Simulation summary

Ru$_5$Ag$_3$ (space group Amm2) (at the lattice parameters of Ru$_5$Rh$_3$) was studied in r2SCAN meta-GGA, where its avg. NN distance r$_{NN}$ equals 2.487 Å and its mean distance between the silver site and the 12 closest atoms equals 2.694 Å.

Ca2STe (space group R3m) was studied in DFT (PBEsol) (remark: without LO-TO splitting), where its top zone-centre optical mode equals 269 cm^-1.

K$_4$Pd$_2$S$_5$O (space group Cm) was studied in DFT (PBEsol), where its bulk modulus K equals 36 GPa.

NiAgCu$_2$ (space group I$\bar{4}$m2) was studied in HISS, where its lowest zone-center optical phonon frequency (negative if imaginary) equals 123.7 cm^-1.

Sb$_3$GaSe$_2$S$_2$Te$_2$ (space group Cm) was studied in DFT-LDA (remark: doubtful: it includes the strain energy of another functional's geometry), where its E$_{form}$ equals -0.3 eV atom⁻¹.

Ba2NiCu (space group R3m) was studied in DFT-LDA (remark: doubtful: it includes the strain energy of another functional's geometry), where its E$_{form}$ equals 0.0 eV atom⁻¹.

Nb$_3$Pd$_2$ (space group I4/mmm) was studied in r2SCAN-L (remark: doubtful: it includes the strain energy of another functional's geometry), where its E$_{form}$ equals -0.2 eV atom⁻¹.

Within MACE-MPA-0 (machine-learned potential), BaPtBiO$_6$ (space group P312) is found to have a C$_{44}$ of 25.05 GPa, a Poisson's ratio from the Hill-averaged bulk and shear moduli of 0.336, a longitudinal acoustic velocity (polycrystalline average) of 3.996 km/s, a v$_t$ (polycrystal) of 1.988 km/s and a Debye characteristic temperature from elastic data of 256.9 K.